thermal ALD recipe for TaSi₂ that doses Ta((CH₃)₃CN)(N(CH₃)₂)3 and then SiH₃CH₃ onto the Si-terminated TaSi₂(101̄2) substrate, doses: 10 Pa for 2 s then 100 Pa for 10 s, with 5 s purges by a mean-field microkinetic model on optB88-vdW//rev-vdW-DF2 (worse than guessing on published processes) (remark: this model missed its lab check; growth from the precursor alone may be false; the model has no sink for the precursor's carbon, so any that stays limits growth; saturation is unsure, as dense layers rebuild the surface; no growth of TaSi2, with solid Si3N4 favoured; that may be false, as this functional puts deposition too far uphill; the precursor alone deposits more if its residues can form a compound) -> net GPC (Si, 300 °C) 0.00 atoms/nm², net GPC (Ta, 300 °C) 0.00 atoms/nm², net GPC (Si, 400 °C) 0.00 atoms/nm², net GPC (Ta, 400 °C) 0.00 atoms/nm²
structural model 2 of SiO₂ on (001)-oriented Si, O atom (bonded to 2 Si at 1.61 to 1.65 Å with an angle of 138°; 2.4 Å from the defect's centre; 0.3 Å into the amorphous SiO2 from the interface) at an O vacancy with added H (charge 0; spin moment 1 μB; 1.1 Å into the Si from the interface) in a stack by PBEsol ΔSCF on HSE06 geometries (remark: atoms' shifts narrowly missed their lab check; one small model of the interface; the passivant doesn't stay bonded at the defect) -> O 1s binding energy shift due to initial-state effects, relative to the line averaged over the interior of the amorphous SiO₂ before the defect is introduced 0.04 eV, screening contribution to the O 1s binding-energy shift with respect to the average inside the a-SiO₂ without the defect -0.97 eV
wurtzite GaN with 18.8% Zn on the cation sublattice compensated by V_N on 6.25% of N sites, 0 GPa, Ga₃₉Zn₉N₄₅ quasirandom supercell, single configuration by HSE06 hybrid DFT (remark: not checked against measurements) -> static dielectric constant in the c-plane, strain-clamped 9.06, static dielectric constant along c at fixed strain 10.38
Ru(31̄2̄0) surface (P6₃/mmc, No. 194), unreconstructed stepped surface, (101̄0) terraces with closely spaced top two planes, PBEsol minimum-energy edge termination with 7-fold coordinated Ru as its least coordinated atom by RPBE on rescaled PBEsol geometries (remark: not checked against measurements) -> work function 4.3 eV [measured: Ru (hcp, P63/mmc): work function 4.52 eV (photoelectric)]
wz-Al₀.₆₇Sc₀.₃₃N alloyed with P at an anion fraction of 4.17%, 0 GPa, Al₃₂Sc₁₆P₂N₄₆ quasirandom supercell, single configuration by r²SCAN+rVV10 (remark: this method missed its lab check) -> thickness-extensional coupling factor squared, k_t² 14.6 %
polar orthorhombic (Pca21) HfO2 with Sc on 6.25% of the cation sites, compensating vacancies on 1.56% of the O sites and uncompensated vacancies on 1.56% of the O sites, stress-free, one quasi-random Hf30Sc2O62 cell, uniform polarization reversal with the polar and spacer layers swapping roles by DFT (PBEsol) (remark: not checked against measurements) -> energy of the switched state referenced to the as-built state, dopants staying on the same sites 10.1 meV per formula unit, P_s = ΔP/2 along the c axis 54.3 μC/cm2
fully strained (unrelaxed in-plane) epitaxial Ni layer on Os(0001) by rev-vdW-DF2 (remark: the same calculation in r2SCAN+rVV10 missed its lab check on wetting; the program warned about an electronic state) -> mean adatom binding energy in the first ML, gas-phase atom reference (positive = bound) 5.06 eV
gas-phase reaction SnCl2(OH2) → SnCl2 + H2O by a collision-limit estimate on ωB97M(2)//PBE0-D3(BJ) (remark: not checked against measurements) -> log10 of an upper bound on the high-pressure rate constant in s⁻¹ at 200 °C 10.0, log10 of an upper bound on the high-pressure rate constant in s⁻¹ at 300 °C 11.2, log10 of an upper bound on the high-pressure rate constant in s⁻¹ at 400 °C 12.0
CaHfO₃ in its perovskite form, coherently strained (001) film, biaxial ε_∥ = +2%, P21/m symmetry by DD-PBE0 on r²SCAN+rVV10 geometries (remark: not checked against measurements) -> computed bandgap energy 6.6 eV
O vacancy in an Mo(110)/amorphous Al₂O₃/Mo(110) stack with 6.2 more O per nm², interface 1, 1.2 Å from the electrode's outermost plane, site bonded to 1 Al and 3 Mo, 8.9×10¹³ /cm² by DFT (PBEsol) (remark: one site in one model) -> number of electrons donated to the metal gate by the defect, Bader partitioning 0.99
CaF2 (Fm-3m), O on F's site by r2SCAN meta-GGA -> distance between O and its nearest neighbor F in the +2 charge state 1.43 Å, off-centre displacement of the O atom at charge +2 0.17 Å, distance between O and its nearest neighbor F in the +1 charge state 2.43 Å, off-centre displacement of the O atom at charge +1 0.01 Å, distance between O and its nearest neighbor Ca in the 0 charge state 2.38 Å, off-centre displacement of the O atom at charge 0 0.00 Å
amorphous multicomponent oxide with In, Ga and Zn cations in a mole ratio of 1:1:2, O atom (bonded to 1 In and 3 Zn at 1.96 to 2.23 Å), defect-free, melt-quenched sample 1 by HSE06 on r²SCAN geometries (remark: such values missed their lab check; a learned potential made the glass) -> C_Q(¹⁷O) -2.70 MHz
oxidative attack of H₂O₂ on the Si–Si bond of the SiGe model cluster SiH(GeH₃)₂-SiH₃ in aqueous solution, single-step oxidation in 1 M etchant, 3 extra water molecules treated explicitly by LC-ωPBE-D3(BJ)/SMD//B3LYP-D4 (remark: this method missed its lab check; the change with temperature is unreliable) -> log10 of the Eyring rate constant per bond (s⁻¹) at 80 °C and 1 M etchant -11.5
substrate-free 1L 2H-MoTe₂ with one Pt adatom by rev-vdW-DF2 (remark: the same atoms are lower as another defect; such values missed their lab check) -> ε(0/−1) − E_v 1.39 eV, E_c − ε(0/−1) -0.28 eV, ε(0/-1) vs. vacuum -3.69 eV
the aqueous half-reaction [RuO2F(OH)2]⁻ + H2O + 2 H⁺ + 2 e⁻ ⇌ [RuF(OH)4(H2O)]⁻ by LC-ωPBE-D3(BJ)/SMD//B3LYP-D4 with no outer waters (remark: the same calculation in ωB97M-V/SMD missed its lab check; the method's mean absolute error on like measurements is 0.44 V; a closed shell was kept, though an open one is lower) -> standard reduction potential vs. SHE 1.23 V
gas-phase ion-pair formation e⁻ + AgCp → Ag⁺ + Cp⁻ + e⁻ by r²SCAN-D4//ωB97X-D3(BJ) (remark: not checked against measurements) -> thermochemical threshold at 0 K 7.56 eV